| Formula | Space group | Case | Theory | Remark | Result | measured |
|---|---|---|---|---|---|---|
| RuO2 | P42/mnm | -1% uniaxial strain along [001] | GGA-PBE | - | DOS near EF (about ±0.2 eV) 0.567 states/eV per atom | - |
| MgSc2 | #194 | in the Sc2Al lattice | GGA-PBEsol | - | DOS near EF (about ±0.2 eV) 1.390 states/eV per atom | - |
| TiSSe | P3m1 | - | GGA-PBE | - | DOS near EF (about ±0.2 eV) 0.246 states/eV per atom; average Fermi velocity 3.693 10⁵ m/s | - |
| CdO2Sn | #123 | in the CdZnO2 lattice | GGA-PBE | - | DOS near EF (about ±0.2 eV) 0.149 states/eV per atom; average Fermi velocity 5.630 10⁵ m/s | - |
| HfTi2NiSi4 | Pm | +1.5% biaxial strain in the (100) plane, other dimensions held | SCAN | - | DOS near EF (about ±0.2 eV) 0.538 states/eV per atom | - |
| ScGe2GaTe5 | P3m1 | - | DFT-LDA | - | DOS near EF (about ±0.2 eV) 0.342 states/eV per atom | - |
| CGe2Pb2Ta | #156 | at p = 1.5 GPa | GGA-PBE | - | DOS near EF (about ±0.2 eV) 0.455 states/eV per atom | - |
| InGaN2 | P4/mmm | - | GGA-PBEsol | doubtful | DOS near EF (about ±0.2 eV) 0.106 states/eV per atom | - |
| Pb2Si3 | Cm | on the lattice of Sn2Si3 | GGA-PBEsol | doubtful | DOS near EF (about ±0.2 eV) 0.074 states/eV per atom | - |
| CuTi | #123 | - | GGA-PBEsol | doubtful | DOS near EF (about ±0.2 eV) 0.891 states/eV per atom; spin polarization around the Fermi energy -9.04 % | - |
| ordered NiGe0.5Si0.5 | #31 | ε_biax = +2% in the (010) plane | vdW-DF-C09 | - | DOS near EF (about ±0.2 eV) 0.313 states/eV per atom; strain energy per atom 7.600 meV per atom; average of the two in-plane principal stresses (tension taken as positive) 4.293 GPa | - |
| MoS4Ta | #187 | ε_biax = +1% in the (0001) plane | PBE+D3(BJ) | - | DOS near EF (about ±0.2 eV) 0.394 states/eV per atom; strain energy per atom 2.784 meV per atom; average of the two in-plane principal stresses (tension taken as positive) 2.638 GPa | - |
| TaTe4W | #187 | ε_biax = +3% in the (0001) plane | GGA-PBEsol | - | DOS near EF (about ±0.2 eV) 0.508 states/eV per atom | - |
| Ir2NiPtSi4 | #6 | - | optB88-vdW | - | DOS near EF (about ±0.2 eV) 0.199 states/eV per atom | - |
| Mo2W | #164 | under biaxial strain of +3.6% in the (0001) plane, other dimensions fixed | r²SCAN | - | DOS near EF (about ±0.2 eV) 0.529 states/eV per atom; average Fermi velocity 7.324 10⁵ m/s; strain energy per atom 76.38 meV per atom; average of the two in-plane principal stresses (tension taken as positive) 20.00 GPa | - |
| WC-type CTa | #187 | - | revPBE | - | DOS near EF (about ±0.2 eV) 0.850 states/eV per atom; average Fermi velocity 3.595 10⁵ m/s; isotropic shear modulus μ (Hill approximation) 135.9 GPa; modulus of elasticity (Hill average) 352.4 GPa; energy difference ΔE vs. the rock salt (B1) structure 418.1 meV per atom | CTa (B1, Fm-3m): shear modulus 220 GPa (300 K); CTa (Fm-3m): Young's modulus 560 GPa |